First-principles data

According to AM05, P replacing N in V<sub>3</sub>Ga<sub>2</sub>N (space group P4<sub>1</sub>32) (1 in 4) has a near-Fermi-level density of states (DOS, window half-width ≈ 0.4 eV) of 0.681 states/eV per atom.
At the GGA-PBEsol level, NbRuCo4 (space group F-43m) shows a near-Fermi-level density of states (DOS, window half-width ≈ 0.4 eV) of 1.327 states/eV per atom, a spin polarization near the Fermi level of -37.61 % and a largest local spin magnetic moment μ<sub>spin</sub> of 1.407 μB.
According to vdW-DF-C09, a neutral Co-on-Nb antisite (next to 5 Al, 7 Co and 4 Nb) in NbCoAl (space group Amm2) (36-atom cell) has a near-Fermi-level density of states (DOS, window half-width ≈ 0.4 eV) of 1.004 states/eV per atom, a spin polarization near the Fermi level of -2.64 %, a net magnetic moment of the simulation cell (spin only) of 0.883 μB and a largest local spin magnetic moment μ<sub>spin</sub> of 0.636 μB.
At the DFT-LDA level, Mn<sub>2</sub>FeGe<sub>3</sub> (space group Cmmm) shows a near-Fermi-level density of states (DOS, window half-width ≈ 0.4 eV) of 0.530 states/eV per atom, a spin polarization near the Fermi level of -26.71 % and a largest local spin magnetic moment μ<sub>spin</sub> of 2.261 μB.
According to DFT-LDA, a sheet of Mo2SeTe3 has a near-Fermi-level density of states (DOS, window half-width ≈ 0.4 eV) of 0.317 states/eV per atom.
At the AM05 level, Zn replacing Au (next to 3 Au and 4 In) in Au<sub>3</sub>In<sub>4</sub>Bi<sub>3</sub> (space group P3m1) (1 in 9) shows a near-Fermi-level density of states (DOS, window half-width ≈ 0.4 eV) of 0.413 states/eV per atom.
According to HISS, neutral interstitial C in HfZr<sub>2</sub>Ti<sub>3</sub>N<sub>6</sub> (space group P2/m) (24-atom cell) has a near-Fermi-level density of states (DOS, window half-width ≈ 0.4 eV) of 0.272 states/eV per atom.
At the HSEsol level, Y<sub>2</sub>Ge<sub>2</sub>Bi (space group P4/mbm) shows a near-Fermi-level density of states (DOS, window half-width ≈ 0.4 eV) of 0.431 states/eV per atom.
According to optPBE-vdW, Na substituting for Ta in L12 TaCo3 (space group Pm-3m) (1 in 8) has a near-Fermi-level density of states (DOS, window half-width ≈ 0.4 eV) of 1.340 states/eV per atom.
According to r²SCAN, Lu replacing Mo in MoP (space group P3m1) (1 in 18) has a near-Fermi-level density of states (DOS, window half-width ≈ 0.4 eV) of 0.402 states/eV per atom.
According to r²SCAN, a neutral Pt vacancy (6-fold site) in CaMg2Pt9 (space group R-3m) (36-atom cell) has a near-Fermi-level density of states (DOS, window half-width ≈ 0.4 eV) of 0.615 states/eV per atom.
At the GGA-PBEsol level, ordered TiPdNiIn<sub>0.5</sub>Al<sub>0.5</sub> (space group P-4m2) shows a near-Fermi-level density of states (DOS, window half-width ≈ 0.4 eV) of 0.769 states/eV per atom.
At the HSE12s level, a neutral Te interstitial in SnTe2 (space group P-3m1) (27-atom cell) (remark: doubtful: the cell, or its vacuum, may be too small for this result) shows a near-Fermi-level density of states (DOS, window half-width ≈ 0.4 eV) of 0.437 states/eV per atom.
At the r²SCAN level, As substituting for Te (site 2 of 2) in NbWSe3Te (space group P3m1) (1 in 6) shows a near-Fermi-level density of states (DOS, window half-width ≈ 0.4 eV) of 0.542 states/eV per atom.
At the GGA-PBEsol level, a neutral Br vacancy (site 2 of 2) in WTlOBr<sub>4</sub> (space group C2/m) (28-atom cell) shows a near-Fermi-level density of states (DOS, window half-width ≈ 0.4 eV) of 0.590 states/eV per atom.
At the r²SCAN level, a neutral Sb interstitial in La5YSb6 (space group C2/m) (36-atom cell) shows a near-Fermi-level density of states (DOS, window half-width ≈ 0.4 eV) of 0.194 states/eV per atom.
At the r²SCAN+SOC level, Ge replacing In in BaAuZnIn (space group R3m) (1 in 8) shows a near-Fermi-level density of states (DOS, window half-width ≈ 0.4 eV) of 0.608 states/eV per atom.
According to r²SCAN+rVV10, neutral interstitial Zn in Sr<sub>3</sub>Zn<sub>8</sub>Ga<sub>3</sub> (space group P-1) (28-atom cell) has a near-Fermi-level density of states (DOS, window half-width ≈ 0.4 eV) of 0.364 states/eV per atom.
At the HSE level, Co substituting for Al (next to 1 N) in In6Al2N5P3 (space group P1) (1 in 4) (remark: doubtful: the average over energy may be far from the value at the Fermi level itself, and can even change the other way) shows a near-Fermi-level density of states (DOS, window half-width ≈ 0.4 eV) of 0.022 states/eV per atom.
At the GGA-PBEsol level, Ga substituting for Co (next to 4 Co, 4 Pd and 4 Pt) in Co4Pt3Pd (space group P4/mmm) (25% Ga) shows a near-Fermi-level density of states (DOS, window half-width ≈ 0.4 eV) of 1.030 states/eV per atom, a spin polarization near the Fermi level of -61.73 %, a net magnetic moment of the simulation cell (spin only) of 6.73 μB and a largest local spin magnetic moment μ<sub>spin</sub> of 1.921 μB.
According to HSE, Li replacing Mg in MgHf<sub>2</sub>In<sub>3</sub> (space group Cmmm) (1 in 6) has a near-Fermi-level density of states (DOS, window half-width ≈ 0.4 eV) of 0.293 states/eV per atom.
According to HSE, Mo2Ru3Ni3 (space group P-6m2) has a near-Fermi-level density of states (DOS, window half-width ≈ 0.4 eV) of 0.531 states/eV per atom.
At the DFT-LDA level, Si replacing Ge in GaGeSb (space group P-3m1) (1 in 8) shows a near-Fermi-level density of states (DOS, window half-width ≈ 0.4 eV) of 0.107 states/eV per atom.
At the HSE level, a neutral Ge vacancy in Cu<sub>7</sub>Ge (space group Fm-3m) (32-atom cell) shows a near-Fermi-level density of states (DOS, window half-width ≈ 0.4 eV) of 0.231 states/eV per atom.
According to vdW-DF2, Cu replacing Zn in CoPtZn<sub>2</sub> (space group Fm-3m) (1 in 16) has a near-Fermi-level density of states (DOS, window half-width ≈ 0.4 eV) of 0.672 states/eV per atom.
At the r²SCAN+SOC level, Hf replacing Ti in TiIr<sub>4</sub>Zn<sub>2</sub>Ga (space group P4/mmm) (1 in 4) shows a near-Fermi-level density of states (DOS, window half-width ≈ 0.4 eV) of 0.198 states/eV per atom.
At the r²SCAN+D4 level, S substituting for O (next to 4 Ga) in CuGa5O8 (space group F-43m) (1 in 16) shows a near-Fermi-level density of states (DOS, window half-width ≈ 0.4 eV) of 0.231 states/eV per atom, a net magnetic moment of the simulation cell (spin only) of 0.054 μB and a largest local spin magnetic moment μ<sub>spin</sub> of 0.051 μB.
At the r²SCAN level, BaLa<sub>4</sub> (space group I4/mmm) shows a near-Fermi-level density of states (DOS, window half-width ≈ 0.4 eV) of 1.520 states/eV per atom.
At the GGA-PBEsol level, Cd replacing Al (site 1 of 3) in Ru<sub>7</sub>CuAl<sub>6</sub> (space group P4/mmm) (8.33% Cd) shows a near-Fermi-level density of states (DOS, window half-width ≈ 0.4 eV) of 0.923 states/eV per atom.
At the r²SCAN+SOC level, Nb replacing Zr in K<sub>2</sub>ZrTaO<sub>6</sub> (space group Fm-3m) (1 in 4) shows a near-Fermi-level density of states (DOS, window half-width ≈ 0.4 eV) of 0.412 states/eV per atom.
At the GGA-PBEsol level, Zr<sub>5</sub>S<sub>8</sub> (space group C2/m) shows a near-Fermi-level density of states (DOS, window half-width ≈ 0.4 eV) of 0.395 states/eV per atom.
According to HSE, Ge replacing Al in cubic antiperovskite La<sub>3</sub>AlN (1 in 8) has a near-Fermi-level density of states (DOS, window half-width ≈ 0.4 eV) of 0.404 states/eV per atom.